Computed values

## trigonal GeOS4V3 (space group P3)
r2SCAN+rVV10 results
maximum magnetic moment on an individual atom: 2.11 μ_B
μ_0M: 0.01 T
unsigned degree of spin polarisation at E_F: 3 %
energy change from FM to the most stable non-FM ordering: -87 meV per magnetic atom

## rhombohedral C6HfPbSi2Ti8 (space group R3m)
r²SCAN results
shear strain at peak stress: 4 %
theoretical shear strength of the (001) planes in the a direction: 4.6 GPa

## triclinic Cd3Fe4Ga4MnS16 (space group P1)
HSE results
remark: the magnetic order is undecided
maximum magnetic moment on an individual atom: 4.32 μ_B
μ_0M: 0.09 T
energy change from FM to the most stable non-FM ordering: -303 meV per magnetic atom

## rhombohedral O3Rh2 (space group R-3c)
r²SCAN results
ρ: 7.97 g/cc
formation energy with respect to competing phases: 7 meV per atom
crystal binding energy relative to isolated atoms: 4.77 eV/atom
experiment: density 8.2 g/cm³ (hexagonal, 298 K)

## witherite (BaCO3)
r²SCAN results
net spin moment: 0.0 μB/atom

## calcite-type VBO3 (space group R-3c), double counting: following, bands: r2scan, kelvin: 600
r2SCAN+DMFT at 600 K results
magnetic-ion contribution to the states at the poorer edge of the DMFT gap (0 if there is no gap or a wide band sets it): 91 %

## trigonal S4SnTe (space group P-3m1)
r2SCAN+rVV10 results
average volume per atom: 24 Å^3/atom

## monoclinic Al2FeNiS5 (space group P2/m)
r2SCAN+rVV10 results
net spin moment: 0.0 μB/atom

## rhombohedral Ag4S3Zn (space group R-3m)
r2SCAN+rVV10 results
net spin moment: 0.0 μB/atom

## triclinic Hf4Li6Na6S18Ti3 (space group P-1)
r²SCAN results
ρ: 3.80 g/cc
formation energy with respect to competing phases: 95 meV per atom
crystal binding energy relative to isolated atoms: 4.53 eV/atom
density of states at the Fermi level: 0.25 per eV per atom

## ScHf5Nb2Mn8Fe3 (space group P-6m2), double counting: fixed, bands: r2scan, kelvin: 600
r2SCAN+DMFT at 600 K with a fixed double counting, paramagnetic results
energy gap from paramagnetic DMFT: 0.0 eV
largest dynamically screened local magnetic moment along a single axis in the paramagnetic phase (DMFT): 0.91 μ_B
maximum root-mean-square z component of the instantaneous local moment in DMFT: 2.28 μ_B

## orthorhombic MgN2Sn (space group Pna2_1)
r²SCAN results
ρ: 5.10 g/cc
formation energy with respect to competing phases: -111 meV per atom
crystal binding energy relative to isolated atoms: 4.14 eV/atom

## monoclinic AlAuSi2 (space group P2_1/m)
r²SCAN results
ρ: 6.08 g/cc
formation energy with respect to competing phases: 39 meV per atom
crystal binding energy relative to isolated atoms: 4.25 eV/atom
density of states at the Fermi level: 0.15 per eV per atom

## tetragonal Cr4N16TiZn11 (space group P-4)
GGA-PBEsol results
maximum magnetic moment on an individual atom: 0.37 μ_B
μ_0M: 0.06 T
unsigned degree of spin polarisation at E_F: 74 %
energy change from FM to the most stable non-FM ordering: 10 meV per magnetic atom

## SrIrIn (space group P4/nmm), start: r²SCAN
G0W0's levels and their symmetry (from r2SCAN, with HSE06's spin-orbit coupling) results
G0W0 class margin: 0.32 eV
E_inv (G0W0, negative for inverted bands): 0.32 eV

## tetragonal FeOs (space group P4/nmm)
r²SCAN results
net spin moment: 1.6 μB/atom

## monoclinic Al8FeMo2 (space group C2/m), double counting: fixed, bands: r2scan, kelvin: 600
r2SCAN+DMFT at 600 K with a fixed double counting results
magnetic-ion contribution to the states at the poorer edge of the DMFT gap (0 if there is no gap or a wide band sets it): 0.00 %

## monoclinic GaSe2Tl
r2SCAN+rVV10 results
energy released on O2 uptake: 4.56 eV per molecule
O2 mass uptake (step 1): 5.6 %

## CrZr2AsSe4 (space group P3m1)
r2SCAN+rVV10 results
ρ: 5.58 g/cc
formation energy with respect to competing phases: 6 meV per atom
crystal binding energy relative to isolated atoms: 4.97 eV/atom
density of states at the Fermi level: 0.10 per eV per atom

## monoclinic Bi2O7W (space group C2)
r2SCAN+rVV10 results
ρ: 8.44 g/cc
formation energy with respect to competing phases: 47 meV per atom
crystal binding energy relative to isolated atoms: 5.01 eV/atom

## monoclinic BrClGd (space group Pm)
HSE results
calculated E_g (direct): 1.27 eV

## ScTiFe3Si (space group P63mc), (10-10) surface
r²SCAN results
specific surface energy: 2.3 J/m²

## SnRu7O16 (space group Cmmm)
r²SCAN results
maximum magnetic moment on an individual atom: 0.90 μ_B
μ_0M: 0.10 T
unsigned degree of spin polarisation at E_F: 17 %

## orthorhombic Co2LaNi3 (space group Pmma)
r²SCAN results
B_0: 122 GPa

## ThMnFeAl2 (space group I-4m2)
r²SCAN results
calculated E_gap: 0.0 eV

## trigonal GeMn6SiTi4 (space group P-3m1)
r²SCAN results
remark: the magnetic order is undecided
maximum magnetic moment on an individual atom: 2.49 μ_B
μ_0M: 0.16 T
unsigned degree of spin polarisation at E_F: 22 %

## monoclinic CaCd2Cl6 (space group C2/m)
r²SCAN results
average volume per atom: 27 Å^3/atom

## orthorhombic Re2Si (space group Pbam)
r²SCAN results
net spin moment: 0.0 μB/atom

## triclinic BaCrHfO6 (space group P-1)
r²SCAN results
ρ: 6.08 g/cc
formation energy with respect to competing phases: 63 meV per atom
crystal binding energy relative to isolated atoms: 6.14 eV/atom

## monoclinic NbO2 (space group P2_1), nonmagnetic calculation
r²SCAN results
ΔH_f: -2.7 eV/atom
experiment: NbO2 (I41/a): formation enthalpy -794 kJ/mol, or -2.74 eV/atom

## tetragonal MnNb15O11 (space group P4/mmm)
r²SCAN results
ρ: 7.35 g/cc
formation energy with respect to competing phases: 73 meV per atom
crystal binding energy relative to isolated atoms: 6.59 eV/atom
density of states at the Fermi level: 0.43 per eV per atom

## monoclinic Bi2FeTe5Zn (space group Cm)
r2SCAN+rVV10 results
average volume per atom: 32 Å^3/atom